DFT results

the gas-phase dissociation SiF2(NH3)⁺ → SiF(NH3) + F⁺
functional: ωB97M-V//ωB97X-D3(BJ)
remark: not checked against measurements
0 K dissociation energy: 15.85 eV

GaCl2(CO) + Cl⁺ dissociation channel of isolated GaCl3(CO)⁺
functional: ωB97M-V//ωB97X-D3(BJ)
remark: not checked against measurements
0 K dissociation energy: 6.42 eV

gas-phase dissociation CH2NMe2⁻ → MeN=CH2 + CH3⁻, parent molecule: dimethylaminomethyl radical
functional: ωB97M-V//ωB97X-D3(BJ)
remark: not checked against measurements; the ion is at best metastable
0 K dissociation energy: 0.49 eV

ZrF2 + F⁺ dissociation channel of isolated ZrF3⁺
functional: ωB97M-V//ωB97X-D3(BJ)
remark: not checked against measurements; a ground state's spin is unsure
0 K dissociation energy: 16.48 eV

breakup of the free negative ion MoBr2(CO)2⁻ into MoBr(CO)2 and Br⁻ fragments
functional: ωB97M-V//ωB97X-D3(BJ)
remark: not checked against measurements; a ground state's spin is unsure
0 K dissociation energy: 2.95 eV

gas-phase dissociation Zn(OH)(dmap)⁺ (rearranged) → Zn(dmap) + OH⁺, dmap: 1-dimethylamino-2-propoxo
functional: ωB97M-V//ωB97X-D3(BJ)
remark: not checked against measurements
0 K dissociation energy: 9.34 eV

loss of neutral SiH3 from gas-phase In(SiH3)⁻ to give In⁻
functional: ωB97M-V//ωB97X-D3(BJ)
remark: not checked against measurements; an atom's spin-orbit lowering may be too small
0 K dissociation energy: 2.54 eV

gas-phase dissociation NMe2Pr⁺ → (CH3)2NCHCH2CH3 + H⁺, parent molecule: N,N-dimethylpropylamine
functional: ωB97M-V//ωB97X-D3(BJ)
remark: not checked against measurements
0 K dissociation energy: 9.78 eV

gas-phase dissociation GeCl3(OMe)⁺ → GeCl3 + OCH3⁺ (rearranged)
functional: ωB97M-V//ωB97X-D3(BJ)
remark: not checked against measurements
0 K dissociation energy: 0.49 eV

gas-phase dissociation GaMe2(NiPr2)⁺ → GaMe2 + NiPr2⁺ (rearranged)
functional: ωB97M-V//ωB97X-D3(BJ)
remark: not checked against measurements
0 K dissociation energy: 1.43 eV

gas-phase dissociation SiF3(OiPr)⁻ → SiF2(OiPr)⁻ + F
functional: ωB97M-V//ωB97X-D3(BJ)
remark: not checked against measurements; the ion is at best metastable; a dipole-bound anion wouldn't show in this basis
0 K dissociation energy: 4.15 eV

gas-phase dissociation Hf(OtBu)4⁻ → Hf(OtBu)3 + OtBu⁻
functional: ωB97M-V//ωB97X-D3(BJ)
remark: not checked against measurements; the ion is at best metastable
0 K dissociation energy: 2.92 eV

gas-phase dissociation SnCl2(NEt2)⁺ (in loosely held pieces) → SnCl2 + NEt2⁺ (rearranged)
functional: ωB97M-V//ωB97X-D3(BJ)
remark: not checked against measurements
0 K dissociation energy: 0.14 eV

the gas-phase dissociation SbOF⁺ → SbF + O⁺
functional: ωB97M-V//ωB97X-D3(BJ)
remark: not checked against measurements
0 K dissociation energy: 8.11 eV

Be + OH⁻ dissociation channel of gaseous Be(OH)⁻
functional: ωB97M-V//ωB97X-D3(BJ)
remark: not checked against measurements
0 K dissociation energy: 3.61 eV

gas-phase dissociation CF3OCH3⁻ (in loosely held pieces) → CF3 + OCH3⁻, parent molecule: methyl trifluoromethyl ether
functional: ωB97M-V//ωB97X-D3(BJ)
remark: not checked against measurements
0 K dissociation energy: 3.47 eV